{"formula": "Mg₂Zn₂Cd₂S₄TeSe", "sg": "Cm", "case": "(1,1) superlattice", "xc": "DFT (PBEsol)", "electron effective mass m* [mₑ]": 0.15}
{"formula": "B₂AsP", "sg": "Pmc2₁", "xc": "GFN1-xTB (tight binding)", "remark": "doubtful", "electron effective mass m* [mₑ]": 0.54}